At the HSE06 ΔSCF on r2SCAN geometries level, a Ga atom (neighbours O at 1.83, 1.83 and 1.86 Å; H at 1.63 Å; nearest metal Zn at 3.09 Å; 1.63 Å from the defect) at an O vacancy holding two H (charge 0; as two H on metals; the missing O was bonded to 1 Ga and 2 Zn; nearest metals Zn at 1.7 Å, Ga at 2.2 Å, Zn at 2.6 Å, Zn at 3.3 Å and Ga at 3.7 Å) in low-density non-crystalline InGaZnO4 (mass density 5.53 g/cm³) (remark: not checked against measurements; a learned potential made the glass; includes a lasting rearrangement of the glass) shows a core-level Ga 2p binding-energy shift (relative to its element's mean in the defect-free film) of -0.40 eV.
According to HSE06 ΔSCF on r2SCAN geometries, the C_O-H_i complex in β-gallium oxide [C2/m] (charge -1, on the O site with 3 Ga at 1.84 to 1.94 Å, atom: Ga with 1 C at 1.94 Å and 5 O at 1.97 to 2.19 Å, 1.9 Å from the defect) (remark: such values missed their lab check, which had only other elements) has a core-level Ga 2p binding-energy shift (relative to the same site in the perfect crystal) of -1.05 eV and a core-level Ga 2p binding-energy shift (relative to the mean over Ga's sites in the perfect crystal) of -1.09 eV.